Simulation summary

formula; space group; theory; hole conductivity effective mass (directional harmonic mean) [m0]; LaInSe2–LaAlSe2 mixing energy (Pmc21 endmembers as reference) [meV per atom]
lanthanum aluminum indium selenide La4Al3InSe8; Cm; DFT (r2SCAN); 0.378; 2.783